Computed values

| Crystal | Case | Theory | Result |
|---|---|---|---|
| gaseous Co(acac) | name: (acetylacetonato)cobalt | ωB97M-V without VV10//ωB97X-D3(BJ) | total dipole moment 0.77 D |
| gaseous TiF4 | - | PBE0-D3(BJ) | permanent dipole moment 0.00 D; orbital energy of the HOMO -12.50 eV; calculated ΔE_HOMO-LUMO 9.49 eV; ZPE correction to the electronic energy 25.0 kJ mol⁻¹; standard molar entropy S°_m(298 K) 307 J/(mol K); harmonic frequency of the strongest IR band 805 cm⁻¹ |